According to transition-state theory on r²SCAN+rVV10, the ligand transfer F* + Ga(CH3)3 → CH3* + GaF(CH3)2, which hands CH3 to a top Si atom (originally bonded to 3 O and 1 F) on α-cristobalite SiO2(101) with 4.9 F per nm² (1.63 nm² cell) (remark: this method missed its lab check on barriers) has a log10 of the reaction rate per free site (s⁻¹) from the gas at 1 Torr and 150 °C of -8.5, a log10 of the reaction rate per free site (s⁻¹) from the gas at 1 Torr and 250 °C of -7.0, a log10 of the reaction rate per free site (s⁻¹) from the gas at 1 Torr and 350 °C of -5.9, a common logarithm of the elementary-step rate constant in s⁻¹ at 150 °C, referenced to the adsorbed state of -1.0, a common logarithm of the elementary-step rate constant in s⁻¹ at 250 °C, referenced to the adsorbed state of 1.3 and a common logarithm of the elementary-step rate constant in s⁻¹ at 350 °C, referenced to the adsorbed state of 2.9.
At the transition-state theory on r²SCAN+rVV10 level, the etch step (*Si)2(*SiH)SiH + H2O(g) → (*Si)(*SiH)SiH(OH) + *SiH (H2O breaking the Si-Si back bond) on Si(100)-(2×1), with one H on each dimer atom (1.18 nm² cell) (remark: this method missed its lab check on barriers) shows a log10 of the reaction rate per free site (s⁻¹) from the gas at 1 Torr and 25 °C of -19.4, a log10 of the reaction rate per free site (s⁻¹) from the gas at 1 Torr and 250 °C of -10.1, a log10 of the reaction rate per free site (s⁻¹) from the gas at 1 Torr and 600 °C of -5.0, a common logarithm of the elementary-step rate constant in s⁻¹ at 25 °C, referenced to the adsorbed state of -13.9 and a common logarithm of the elementary-step rate constant in s⁻¹ at 250 °C, referenced to the adsorbed state of -3.3.